DFT results

Mg2Ni3P [R-3m] ((10-10) top surface, current along [-12-10], single crystal with fully diffuse surfaces) was studied in r²SCAN + a Boltzmann size-effect model (remark: not checked against measurements; its bulk resistivity comes from a calculation that missed its lab check), where its 295 K resistivity of a square nanowire, 5 nm × 5 nm cross-section equals 62.4 uOhm cm, its 295 K resistivity of a square nanowire, 10 nm × 10 nm cross-section equals 43.5 uOhm cm and its 295 K resistivity of a square nanowire, 20 nm × 20 nm cross-section equals 34.0 uOhm cm.

Within r²SCAN + SOC + a Boltzmann size-effect model, NbAu₂ [P6/mmm] (averaged over orientations, single crystal with fully diffuse surfaces) (remark: not checked against measurements; its bulk resistivity comes from a calculation that missed its lab check; the phonons aren't converged; the lattice has imaginary phonons at 295 K in one or more functionals) is found to have a 295 K resistivity of a square nanowire, 5 nm × 5 nm cross-section of 76.9 uOhm cm, a 295 K resistivity of a square nanowire, 10 nm × 10 nm cross-section of 51.0 uOhm cm, a 295 K resistivity of a square nanowire, 20 nm × 20 nm cross-section of 37.8 uOhm cm and a 295 K resistivity of a square nanowire, 50 nm × 50 nm cross-section of 30.1 uOhm cm.

delta-AuSn ((10-11) top surface, current in that plane and perpendicular to [-12-10], single crystal with fully diffuse surfaces) was studied in r²SCAN + a Boltzmann size-effect model (remark: not checked against measurements; its bulk resistivity comes from a calculation that missed its lab check), where its 295 K resistivity of a square nanowire, 5 nm × 5 nm cross-section equals 37.5 uOhm cm, its 295 K resistivity of a square nanowire, 10 nm × 10 nm cross-section equals 24.8 uOhm cm and its 295 K resistivity of a square nanowire, 20 nm × 20 nm cross-section equals 18.5 uOhm cm.

LuOs2 [P63/mmc] ((10-11) top surface, current along [-12-10], single crystal with fully diffuse surfaces) was studied in r²SCAN + a Boltzmann size-effect model (remark: not checked against measurements; its bulk resistivity comes from a calculation that missed its lab check; the mean free path is too short for Boltzmann transport to be reliable), where its 295 K resistivity of a square nanowire, 5 nm × 5 nm cross-section equals 147 uOhm cm, its 295 K resistivity of a square nanowire, 10 nm × 10 nm cross-section equals 131 uOhm cm and its 295 K resistivity of a square nanowire, 20 nm × 20 nm cross-section equals 124 uOhm cm.